Calculated properties

monoclinic Rb₂CePmS₄ (P2/m) was studied in r2SCAN+rVV10, where its nearest-neighbour Pm–S distance equals 2.84 Å, its nearest-neighbour Ce–S distance equals 2.87 Å and its nearest-neighbour Rb–S distance equals 3.32 Å.
tetragonal Hf₂CrB₂ (P4/mbm) was studied in r²SCAN, where its shortest B–B distance equals 1.86 Å, its nearest-neighbour Hf–B distance equals 2.49 Å and its nearest-neighbour Cr–B distance equals 2.50 Å.
triclinic Ca₃Mn₂Ir₂O₁₂ (P1) was studied in HSE06, where its computed bandgap E_g for a single spin orientation equals 3.04 eV.
Within r2SCAN+rVV10, K2GeI2Cl2 (I4/mmm) is found to have a computed direct band gap with SOC of 1.49 eV.
rhombohedral AmZnPO (R-3m) was studied in r²SCAN, where its Am-projected spin moment magnitude from a calculation with spin-orbit coupling equals 5.27 μB and its total spin magnetic moment with spin-orbit coupling equals 5.83 μB per formula unit.
Within r²SCAN, orthorhombic Y₃Fe₂Ge₃ (Cmcm) is found to have an atomic volume of 19.8 Å^3/atom.
Within r²SCAN, ZrRuC (P-62m) is found to have an absorption cross section per particle volume (C_abs/V) for a small sphere immersed in water, 400 to 700 nm of 8.4 μm²/μm³ and an absorption cross section per particle volume (C_abs/V) for a small sphere immersed in water, 700 to 1350 nm of 4.6 μm²/μm³.
Within r²SCAN, tetragonal ScAl₂Ge (I4/mmm) is found to have a mean atoms-in-molecules (AIM) charge on Sc of 1.37 e, a mean atoms-in-molecules (AIM) charge on Al of -0.08 e and a mean atoms-in-molecules (AIM) charge on Ge of -1.22 e.
Within r²SCAN, ZrAuZn4 (P6/mmm) is found to have a Zn quadrupolar coupling magnitude of 15.3 MHz and a maximum zinc nuclear quadrupole resonance (NQR) frequency of 4.59 MHz.
Within r2SCAN+rVV10, monoclinic HfSnSe₄ (P2/m) is found to have a maximum ρλ over the transport axes of 223 ×10⁻¹⁶ Ω m².
rhombohedral CaYbAsCl (R3m) was studied in r2SCAN+rVV10, where its nearest-neighbour Yb–As distance equals 2.83 Å, its nearest-neighbour Ca–As distance equals 2.86 Å and its nearest-neighbour Yb–Cl distance equals 3.00 Å.
Na3Sc2SbS6 (C2/m) was studied in r²SCAN, where its scandium 3d occupation number per atom equals 1.6, its antimony 5s occupation number per atom equals 1.9, its VBM-referenced center of mass of the occupied Sb 5s partial DOS equals -7.71 eV, its antimony 5p occupation number per atom equals 2.2, its sulfur 3p occupation number per atom equals 4.9 and its VBM-referenced center of mass of the occupied S 3p partial DOS equals -2.54 eV.
Within r²SCAN, Sc2NiOs3 (R-3m) is found to have an atomic volume of 15.8 Å^3/atom.
Within r2SCAN+rVV10, triclinic C₉H₈O₄ (P-1) is found to have a nearest-neighbour C–H distance of 1.08 Å and a nearest-neighbour C–O distance of 1.20 Å.
Ti2CoPt9 (P4/mmm) was studied in r²SCAN, where its titanium 3d occupation number per atom equals 2.8, its occupied Ti 3d band centre relative to E_F equals -3.11 eV, its cobalt 3d occupation number per atom equals 7.5, its occupied Co 3d band centre relative to E_F equals -2.91 eV, its platinum 5d occupation number per atom equals 8.9 and its occupied Pt 5d band centre relative to E_F equals -3.77 eV.
Within r²SCAN, PtPS (P213) is found to have an absorption cross section per particle volume (C_abs/V) for a small sphere immersed in water, 400 to 700 nm of 9.8 μm²/μm³ and an absorption cross section per particle volume (C_abs/V) for a small sphere immersed in water, 700 to 1350 nm of 13 μm²/μm³.
Within r2SCAN+U, hexagonal Mg₂V₃O₈ (P6₃mc) is found to have an average volume of magnesium atoms by Bader partitioning of 4.9 Å3, an average volume of vanadium atoms by Bader partitioning of 6.9 Å3 and an average volume of oxygen atoms by Bader partitioning of 13.3 Å3.
Within r2SCAN shifted to the HSE06 gap, Mg2TiTa2N6 (C2/m) is found to have an index of refraction at 589 nm for light polarized perpendicular to the ab-plane of 2.75, a refractive index for 589 nm light polarised parallel to the b-axis of 3.45 and a refractive index for 589 nm light polarised parallel to the a-axis of 3.50.
orthorhombic Li₄CoF₆ (Cmcm) was studied in r2SCAN+U, where its electron effective mass m_n* (density of states) equals 14 m0, its effective DOS N_c (T = 300 K) equals 1.3e+21 cm⁻³, its separation between the lowest conduction band and the next one of the same spin equals 0.00 eV, its ΔE from CBM to opposite-spin CBM equals 1.55 eV, its m_h equals 14 m0 and its m_dh* equals 15 m0.
Within r²SCAN, Ir2B (Fdd2) is found to have a nearest-neighbour Ir–B distance of 2.13 Å.
Within r²SCAN, tetragonal Ba₃LaO₄ (I4/mmm) is found to have a Ba-5d N(E_F) per eV per Ba atom of 0.39, a La-5d N(E_F) per eV per La atom of 0.47, a La-4f N(E_F) per eV per La atom of 0.081 and an O-2p N(E_F) per eV per O atom of 0.024.
tetragonal Ti₂Cu₂In (P4/mbm) was studied in r²SCAN, where its elastic tensor component C11 equals 217 GPa, its elastic tensor component C12 equals 73.0 GPa, its elastic tensor component C13 equals 99.2 GPa, its elastic tensor component C33 equals 177 GPa, its elastic tensor component C44 equals 88.9 GPa and its elastic tensor component C66 equals 77.2 GPa.
Within r2SCAN+rVV10, orthorhombic Sc₅Sb₄Te (Immm) is found to have a maximum ρλ over the transport axes of 38.2 ×10⁻¹⁶ Ω m².
Within r²SCAN, tetragonal Mg₄TaPt₅ (P4/mmm) is found to have an elastic tensor component C11 of 268 GPa, an elastic tensor component C12 of 71.0 GPa, an elastic tensor component C13 of 124 GPa, an elastic tensor component C33 of 193 GPa, an elastic tensor component C44 of 94.7 GPa and an elastic tensor component C66 of 60.9 GPa.